First-principles data

Within optB88-vdW, a sheet of PtSnNbSe5S is found to have an E_mix (reference: NbSnPtS6 and NbSnPtSe6 sheets of the same type) of -8.509 meV atom⁻¹.